Simulation summary

LaAu2Ge2 (I4/mmm, #139) | HSE | N(E) within ~0.2 eV of E_F: 0.210 states/eV per atom
VMn2 (I4/mmm) | GGA-PBEsol | N(E) within ~0.2 eV of E_F: 1.152 states/eV per atom | avg. Fermi velocity v_F: 3.139 10⁵ m/s | G_VRH: 122.0 GPa | E_VRH: 318.9 GPa | elastic stiffness coefficient c11: 486.8 GPa | elastic stiffness coefficient c12: 172.2 GPa